Computed values

[MS2] Cu3Rh2Pt (P3m1, no. 156), in the Ru3Rh2Pt lattice: near-Fermi-level density of states (DOS, window half-width ≈ 0.2 eV) = 0.877 states/eV per atom, spin polarization around the Fermi energy = -6.78 %, maximum local spin moment = 0.460 μB
[PET-MAD-S 1.6 (machine-learned potential)] Y5N (C2/m, no. 12): mean atomic volume = 27 A^3/atom